Calculated properties

Task: estimate the r²SCAN result for Be-doped GaAlAs₂ (P-4m2, 3.12% of Al sites substituted, 3.4×10²⁰ cm⁻³) (long-range-ordered alloy, periodic impurities in the neutral charge state, lattice vectors from r2SCAN before doping, defect point group -42m) (remark: not checked against measurements).
Answer: average first-shell distance around beryllium 2.300 angstrom, distance of Be from the ideal lattice position 0.00 angstrom and mean radius R1 of the replaced atom's first coordination shell in the dopant-free host 2.454 angstrom